LDA (VWN) gives TiNbWAl (I4/mmm) (remark: doubtful: it includes the strain energy of another functional's geometry) a mixing enthalpy with respect to P4/mmm Ti2WAl and P4/mmm Nb2WAl of -25.68 meV per atom.